Simulation summary

HSE06 predicts that monoclinic Cs2Sr4BiSbO10 (C2/m, no. 12) has a volume per atom of 17.1 Å³ per atom.